Computed values

formula, symmetry, theory, remark, hole mass (harmonic mean over directions) [m_e]
BaSbAsO6, P312, DFT-PBEsol, doubtful, 3.216